DFT results

M05-2X gives InGaAl8As4Sb6 (space group Pm) a lowest photon energy hν with α ≥ 10 μm⁻¹ of 4.334 eV, a R(589 nm) of 22.21 %, an optical constant n at 589 nm of 2.783, an extinction coefficient at 589 nm of 0.000, an optical constant n at 193 nm of 3.878 and an extinction coefficient at 193 nm of 3.161.

PBE0 gives monoclinic MgAg2SnSe4 (space group C2) a lowest photon energy hν with α ≥ 10 μm⁻¹ of 2.948 eV, a R(589 nm) of 22.03 %, an optical constant n at 589 nm of 2.769, an extinction coefficient at 589 nm of 0.029, an optical constant n at 193 nm of 2.233 and an extinction coefficient at 193 nm of 1.343.

hybrid DFT (HSE06) predicts that monoclinic CaMg2Al2N4 (space group Cm) has a lowest photon energy hν with α ≥ 10 μm⁻¹ of 4.748 eV, a R(589 nm) of 13.03 %, an optical constant n at 589 nm of 2.130, an extinction coefficient at 589 nm of 0.000, an optical constant n at 193 nm of 2.627 and an extinction coefficient at 193 nm of 1.022.

DFT (r2SCAN) predicts that NaAgAlBS4 (space group C2) has a lowest photon energy hν with α ≥ 10 μm⁻¹ of 3.553 eV, a R(589 nm) of 17.64 %, an optical constant n at 589 nm of 2.448, an extinction coefficient at 589 nm of 0.000, an optical constant n at 193 nm of 2.335 and an extinction coefficient at 193 nm of 1.486.

hybrid DFT (HSE06) gives monoclinic Cu2HgGeTeS3 (space group Cm) a lowest photon energy hν with α ≥ 10 μm⁻¹ of 1.881 eV, a R(589 nm) of 31.11 %, an optical constant n at 589 nm of 3.405, an extinction coefficient at 589 nm of 0.606, an optical constant n at 193 nm of 2.123 and an extinction coefficient at 193 nm of 1.726.

SCAN0 gives cubic IrAsTe (space group P213) a lowest photon energy hν with α ≥ 10 μm⁻¹ of 3.158 eV, a R(589 nm) of 35.56 %, an optical constant n at 589 nm of 3.954, an extinction coefficient at 589 nm of 0.000, an optical constant n at 193 nm of 2.416 and an extinction coefficient at 193 nm of 3.252.

hybrid DFT (HSE06) gives Na4Li4HfSnO8 (space group P-1) a lowest photon energy hν with α ≥ 10 μm⁻¹ of 5.441 eV, a R(589 nm) of 6.866 %, an optical constant n at 589 nm of 1.710, an extinction coefficient at 589 nm of 0.000, an optical constant n at 193 nm of 2.008 and an extinction coefficient at 193 nm of 0.375.

HSE06+D3(BJ) predicts that rhombohedral SiSbTe3 (space group R-3) has a lowest photon energy hν with α ≥ 10 μm⁻¹ of 1.596 eV, a R(589 nm) of 48.09 %, an optical constant n at 589 nm of 4.842, an extinction coefficient at 589 nm of 1.784, an optical constant n at 193 nm of 1.359 and an extinction coefficient at 193 nm of 1.898.

TASK gives rhombohedral Al6AsP5 (space group R3) a lowest photon energy hν with α ≥ 10 μm⁻¹ of 4.461 eV, a R(589 nm) of 20.78 %, an optical constant n at 589 nm of 2.675, an extinction coefficient at 589 nm of 0.000 and an extinction coefficient at 193 nm of 3.076.

LC-ωPBE predicts that AuCuS4 (space group P2/c) has a lowest photon energy hν with α ≥ 10 μm⁻¹ of 5.587 eV, a R(589 nm) of 20.96 %, an optical constant n at 589 nm of 2.689, an extinction coefficient at 589 nm of 0.000, an optical constant n at 193 nm of 3.402 and an extinction coefficient at 193 nm of 2.744.

DFT (PBEsol) gives orthorhombic ordered Hg0.2Zn0.8S0.2Te0.8 (space group F222) a lowest photon energy hν with α ≥ 10 μm⁻¹ of 1.697 eV, a R(589 nm) of 32.65 %, an optical constant n at 589 nm of 3.496, an extinction coefficient at 589 nm of 0.741, an optical constant n at 193 nm of 1.406 and an extinction coefficient at 193 nm of 2.374.

DFT (PBEsol) predicts that ScIn3Cr2O12 (space group Amm2) has a lowest photon energy hν with α ≥ 10 μm⁻¹ of 2.631 eV, a R(589 nm) of 23.23 %, an optical constant n at 589 nm of 2.861, an extinction coefficient at 589 nm of 0.003, an optical constant n at 193 nm of 2.129 and an extinction coefficient at 193 nm of 1.208.

hybrid DFT (HSE06) predicts that rhombohedral ordered Ba0.5Sr0.5SnF6 (space group R-3m) has a lowest photon energy hν with α ≥ 10 μm⁻¹ of 8.417 eV, a R(589 nm) of 3.284 %, an optical constant n at 589 nm of 1.443, an extinction coefficient at 589 nm of 0.000, an optical constant n at 193 nm of 1.537 and an extinction coefficient at 193 nm of 0.000.

DFT (r2SCAN) predicts that trigonal silicon carbide (SiC) (space group P3m1) has a lowest photon energy hν with α ≥ 10 μm⁻¹ of 5.067 eV, a R(589 nm) of 20.35 %, an optical constant n at 589 nm of 2.644, an extinction coefficient at 589 nm of 0.000, an optical constant n at 193 nm of 3.891 and an extinction coefficient at 193 nm of 1.157. Experiment gives SiC (phase not stated) a refractive index of 2.68 (average).

DFT (r2SCAN) predicts that monoclinic AlBiTaNbO8 (space group P2) has a lowest photon energy hν with α ≥ 10 μm⁻¹ of 3.454 eV, a R(589 nm) of 17.97 %, an optical constant n at 589 nm of 2.472, an extinction coefficient at 589 nm of 0.000, an optical constant n at 193 nm of 2.243 and an extinction coefficient at 193 nm of 1.301.

hybrid DFT (HSE06) gives pyrochlore Lu2Zr2O7 (space group Fd-3m) a lowest photon energy hν with α ≥ 10 μm⁻¹ of 5.896 eV, a R(589 nm) of 12.04 %, an optical constant n at 589 nm of 2.062, an extinction coefficient at 589 nm of 0.000, an optical constant n at 193 nm of 2.653 and an extinction coefficient at 193 nm of 0.325.

hybrid DFT (HSE06) predicts that RuOs2P12 (space group P-1) has a lowest photon energy hν with α ≥ 10 μm⁻¹ of 2.586 eV, a R(589 nm) of 37.77 %, an optical constant n at 589 nm of 4.189, an extinction coefficient at 589 nm of 0.013, an optical constant n at 193 nm of 2.613 and an extinction coefficient at 193 nm of 3.067.

DFT (PBEsol) predicts that monoclinic ordered ZnS0.25Se0.75 (space group Cm) has a lowest photon energy hν with α ≥ 10 μm⁻¹ of 2.955 eV, a R(589 nm) of 24.97 %, an optical constant n at 589 nm of 2.975, an extinction coefficient at 589 nm of 0.245, an optical constant n at 193 nm of 1.670 and an extinction coefficient at 193 nm of 2.117.

DFT (r2SCAN) gives SrCaMg4Al4N8 (space group P1) a lowest photon energy hν with α ≥ 10 μm⁻¹ of 3.966 eV, a R(589 nm) of 15.16 %, an optical constant n at 589 nm of 2.275, an extinction coefficient at 589 nm of 0.000, an optical constant n at 193 nm of 2.205 and an extinction coefficient at 193 nm of 1.079.

HSE03 gives monoclinic Mg4SnSeS2Te2 (space group Pm) a lowest photon energy hν with α ≥ 10 μm⁻¹ of 2.235 eV, a R(589 nm) of 33.65 %, an optical constant n at 589 nm of 3.752, an extinction coefficient at 589 nm of 0.201, an optical constant n at 193 nm of 2.046 and an extinction coefficient at 193 nm of 2.166.

hybrid DFT (HSE06) gives orthorhombic SrH2F4 (space group Fddd) a lowest photon energy hν with α ≥ 10 μm⁻¹ of 10.65 eV, a R(589 nm) of 2.202 %, an optical constant n at 589 nm of 1.349, an extinction coefficient at 589 nm of 0.000, an optical constant n at 193 nm of 1.394 and an extinction coefficient at 193 nm of 0.000.

DFT (r2SCAN) predicts that a Sc dopant on a Ga site in wurtzite gallium nitride (sublattice concentration 1/18) has a lowest photon energy hν with α ≥ 10 μm⁻¹ of 3.900 eV, a R(589 nm) of 17.56 %, an optical constant n at 589 nm of 2.442, an extinction coefficient at 589 nm of 0.000 and an optical constant n at 193 nm of 2.764.

HLE17 gives Sc3Ga5N8 (space group I-4m2) a lowest photon energy hν with α ≥ 10 μm⁻¹ of 4.017 eV, a R(589 nm) of 18.78 %, an optical constant n at 589 nm of 2.530, an extinction coefficient at 589 nm of 0.000, an optical constant n at 193 nm of 2.125 and an extinction coefficient at 193 nm of 2.014.

DFT (PBEsol) predicts that cubic silver tetracyanoborate (AgBC4N4) (space group P-43m) has a lowest photon energy hν with α ≥ 10 μm⁻¹ of 4.181 eV, a R(589 nm) of 8.017 %, an optical constant n at 589 nm of 1.790, an extinction coefficient at 589 nm of 0.000, an optical constant n at 193 nm of 2.067 and an extinction coefficient at 193 nm of 0.126.

DSH gives tetragonal Sc2VAsO8 (space group I-4m2) a lowest photon energy hν with α ≥ 10 μm⁻¹ of 6.608 eV, a R(589 nm) of 10.15 %, an optical constant n at 589 nm of 1.935, an extinction coefficient at 589 nm of 0.000, an optical constant n at 193 nm of 2.544 and an extinction coefficient at 193 nm of 0.060.

hybrid DFT (HSE06) predicts that monoclinic CuGaTeS (space group Cc) has a lowest photon energy hν with α ≥ 10 μm⁻¹ of 2.483 eV, a R(589 nm) of 29.71 %, an optical constant n at 589 nm of 3.385, an extinction coefficient at 589 nm of 0.183, an optical constant n at 193 nm of 2.345 and an extinction coefficient at 193 nm of 2.034.

DFT (r2SCAN) predicts that rhombohedral ordered RhPSe0.75S0.25 (space group R3) has a lowest photon energy hν with α ≥ 10 μm⁻¹ of 1.905 eV, a R(589 nm) of 52.38 %, an optical constant n at 589 nm of 5.849, an extinction coefficient at 589 nm of 1.490, an optical constant n at 193 nm of 1.532 and an extinction coefficient at 193 nm of 2.313.

hybrid DFT (HSE06) gives Li4SiGeS6 (space group Cm) a lowest photon energy hν with α ≥ 10 μm⁻¹ of 4.462 eV, a R(589 nm) of 15.03 %, an optical constant n at 589 nm of 2.267, an extinction coefficient at 589 nm of 0.000, an optical constant n at 193 nm of 2.731 and an extinction coefficient at 193 nm of 1.419.

DFT (PBEsol) gives CsHg2TlTe2Se2 (space group C2) a lowest photon energy hν with α ≥ 10 μm⁻¹ of 1.610 eV, an optical constant n at 193 nm of 1.399 and an extinction coefficient at 193 nm of 1.601.

BEEF-vdW gives BiGa2AlN4 (space group Ama2) a lowest photon energy hν with α ≥ 10 μm⁻¹ of 1.769 eV, a R(589 nm) of 34.01 %, an optical constant n at 589 nm of 3.032, an extinction coefficient at 589 nm of 1.456, an optical constant n at 193 nm of 1.843 and an extinction coefficient at 193 nm of 1.731.

hybrid DFT (HSE06) gives Ca8BiSbTe4Br2 (space group C222) a lowest photon energy hν with α ≥ 10 μm⁻¹ of 2.633 eV, a R(589 nm) of 23.23 %, an optical constant n at 589 nm of 2.855, an extinction coefficient at 589 nm of 0.122, an optical constant n at 193 nm of 1.842 and an extinction coefficient at 193 nm of 1.817.

hybrid DFT (HSE06) gives tetragonal perovskite SnTiO3 a lowest photon energy hν with α ≥ 10 μm⁻¹ of 3.659 eV, a R(589 nm) of 16.66 %, an optical constant n at 589 nm of 2.379, an extinction coefficient at 589 nm of 0.000, an optical constant n at 193 nm of 2.579 and an extinction coefficient at 193 nm of 0.939.